Simulation summary

## gaseous LuMe2, name: dimethyllutetium
ωB97M-V//ωB97X-D3(BJ) results
remark: not checked against measurements
IE_v: 5.99 eV
adiabatic ionization energy: 5.92 eV
vertical electron affinity (VEA): 0.90 eV
adiabatic electron affinity (EA_a): 0.97 eV
anion VDE: 0.97 eV

## Cl-decorated interface (8.2 Cl/nm²) between two Si-terminated fluorite CoSi$_{2}$(111) crystals, listed from the bottom up, close-packed rows parallel, the two leads aligned
RPBE results
remark: the same calculation in r2SCAN missed its lab check; an idealized interface; a small or negative work is unsure; a lower structure may exist
lowest work of separation over all cuts: -0.06 J/m²

## the gas-phase dissociative ionization e⁻ + EtCOMe → CH3CO + C2H5⁺ + 2 e⁻, parent molecule: 2-butanone
CCSD(T)//ωB97X-D3(BJ) results
reaction threshold energy from thermochemistry at 0 K: 11.62 eV

## surface reaction Al(N(CH$_{3}$)$_{2}$)(Me-amd)(ads) → Al(Me-amd)(ads) + N(CH$_{3}$)$_{2}$(ads) on NiAl(110) (Al/Ni termination), Me-amd: N,N'-dimethylacetamidinate
harmonic transition-state theory on optB88-vdW//rev-vdW-DF2 results
remark: the same calculation in rev-vdW-DF2 missed its lab check on barriers
log10 k$_{fwd}$ (s⁻¹) at 200 °C: 2.2
log10 k$_{fwd}$ (s⁻¹) at 300 °C: 4.2
log10 k$_{fwd}$ (s⁻¹) at 400 °C: 5.6
log10 k$_{b}$ (s⁻¹ per site, unit coverages) at 300 °C: 11.4

## bare C54-TiSi2(001), reaction Hf(NMe2)4 → C8H23HfN4* + H* (by C-H scission; Hf(NMe2)4 = tetrakis(dimethylamido)hafnium) at a full inhibitor layer of acetylacetone (enol) (bound by Hacac → C5H7O2* + H*; 2.6 per nm²), 1.57 nm² cell, gas at 10 Pa
transition-state theory on r2SCAN+rVV10 results
remark: not checked against measurements; other bonds change too; the slab has a lower form; with estimated vibrations
common logarithm of the rate coefficient for the reverse process (per second) at 250 °C: -3.2

## the aqueous equilibrium [TaO(OH)3(H2O)2] + C4H6O4 ⇌ [TaO(C4H5O4)(OH)2(H2O)2] + H2O, ligand, in any protonation state: succinate
ωB97M-V/C-PCM//B3LYP-D4 with no outer waters results
remark: not checked against measurements, and ωB97M-V/SMD's mean absolute error on binding constants is 8.1 log units
log10 equilibrium constant (25 °C): 4.5

## surface reaction RuO(Me-amd)(ads) → Ru(Me-amd)(ads) + O(ads) on Ru(0001), Me-amd: N,N'-dimethylacetamidinate
optB88-vdW//rev-vdW-DF2 results
remark: this method puts whole depositions too far uphill
reaction energy with each species adsorbed separately: -0.22 eV

## cubic dysprosium oxide, $\mathrm{As_{Dy}}$ center, on the 8a site with 6 O neighbours at a mean 2.28 Å
r2SCAN results
Bader charge of the As atom in charge state +2: 2.71 e
Bader charge of the As atom in charge state 0: 1.77 e
Bader charge of the As atom in charge state -2: 0.52 e

## amorphous indium zinc oxide with an atomic In:Zn ratio of 1:3, In atom (bonded to 5 O; 3.32 Å from the defect) at interstitial H (charge -1; as a hydroxyl; nearest metals Zn at 2.2 Å, Zn at 2.3 Å, Zn at 2.4 Å, Zn at 2.6 Å and In at 2.8 Å)
HSE06 on r2SCAN geometries results
remark: such values missed their lab check, which had only other elements; a learned potential made the glass; it may ionize in a larger cell; metals trap two of the electrons, and in HSE06 such forms are almost never as stable as charge +1
¹¹⁵In NMR quadrupolar coupling parameter C_Q: -107 MHz

## gas-phase reaction Ir(MeCp)(cod) + NH3 → Ir(NH2)(cod) + MeCpH, cod: 1,5-cyclooctadiene
CCSD(T)//PBE0-D3(BJ) results
remark: not checked against measurements; a species has a lower, rearranged form
ΔH_298K for the reaction: 229.8 kJ mol⁻¹

## single Mo atom adsorbed at the B step edge (triangular microfacet) of Rh(111)
PBEsol results
remark: the same calculation in r2SCAN+rVV10 missed its lab check on metal adatoms; one such structure, met by chance
E$_{ads}$ (free-atom reference) after it has entered or rearranged the surface: -6.978 eV

## wurtzite-structure AlN alloyed with La at 25% cation-site occupancy, La atoms filling entire columns along c, stress-free, Al36La12N48 cell, single domain
r2SCAN+rVV10 results
remark: not checked against measurements
stiffness matrix element C11: 248 GPa
stiffness matrix element C12: 126 GPa
stiffness matrix element C13: 79 GPa
stiffness matrix element C33: 319 GPa
stiffness matrix element C44: 73 GPa